DFT results

r2SCAN+rVV10 predicts that Bi₂Sr₂Ba₂O [I4/mmm] has a bulk modulus B0 of 40 GPa.
r2SCAN predicts that orthorhombic Y2W3O12 [Pbcn] has a bulk modulus B0 of 34 GPa.
r2SCAN predicts that Ni12AlSi3 [P4/mmm] has a bulk modulus B0 of 230 GPa.
r2SCAN predicts that half-Heusler BiRhTi has a bulk modulus B0 of 138 GPa.
r2SCAN+rVV10 gives SnAg₂CaSe₄ [I222] a bulk modulus B0 of 34 GPa.
r2SCAN gives Co₇Sc₄Ge₆ [Im-3m] a bulk modulus B0 of 143 GPa.
r2SCAN gives Al₃DyC₃ [P6₃/mmc] a bulk modulus B0 of 169 GPa.
r2SCAN+U gives MnZn₃O₄ [Pmn2₁] a bulk modulus B0 of 142 GPa.
r2SCAN+rVV10 gives AsP3 [Pm] a bulk modulus B0 of 48 GPa.
r2SCAN gives Cu₄LaP₃ [P4/nmm] a bulk modulus B0 of 115 GPa.
In the lab, TeO2 (tetragonal, P41212) shows a bulk modulus of 46.75 GPa (298 K, isothermal, Hill average from single-crystal constants, ultrasonic pulse). r2SCAN gives tellurium dioxide (TeO₂) [P-1] a bulk modulus B0 of 28 GPa.
r2SCAN gives SrLa2Pd9 [R-3m] a bulk modulus B0 of 117 GPa.